Calculated properties

When Ta_Sb in stibnite Sb2S3 (4c Wyckoff site, 5 S neighbors, mean distance 2.70 Å) is calculated with HSE06, the distance between Ta and its nearest neighbor S in the -2 charge state is 2.38 Å and the distance of the Ta atom from the lattice site, charge -2 is 0.21 Å.